Formula & Space group & Case & Theory & Result \\
\hline
NbS$_{2}$H & - & sheet, 2L, parallel orientation, S eclipsing S & r²SCAN+D3(BJ) & computed direct gap E$_{g}$,dir 2.758 eV \\
trigonal NbSeS & P3m1 & superlattice with a 4 + 4 repeat & GFN1-xTB (tight binding) & V/N 16.3 A^3/atom \\
orthorhombic BaSrMgZnSi$_{2}$ & Pmm2 & superlattice with a 1 + 1 repeat & r²SCAN & V/N 25.7 A^3/atom \\
tetragonal ordered ZnS$_{0.5}$Te$_{0.5}$ & I$\bar{4}$2d & - & r²SCAN & V/N 23.7 A^3/atom \\
trigonal Ba$_{2}$CuAgSb$_{2}$ & P$\bar{3}$m1 & superlattice with a 2 + 2 repeat & HSE06 & hole effective mass (harmonic mean over directions) 0.124 m₀ \\
PdPbS & Pca21 & - & GGA-PBEsol & density of states N(E) averaged over approximately E$_{F}$ ± 0.4 eV 0.287 states/eV per atom \\
CoIrPt2Cu2 & Cm & 2 + 2 superlattice & MACE-MPA-0 (machine-learned potential) & K$_{0}$ 210 GPa \\
rhombohedral Ca$_{2}$Co$_{3}$Pb & R$\bar{3}$m & - & BEEF-vdW & density of states N(E) averaged over approximately E$_{F}$ ± 0.4 eV 1.051 states/eV per atom; near-E$_{F}$ spin polarization -54.15 %; maximum site-projected spin moment 1.335 μ_B \\